Computed values

At the r2SCAN meta-GGA level, Al4 As4 B1 N1 (R3m) shows a volume of 18.3 Å³/atom.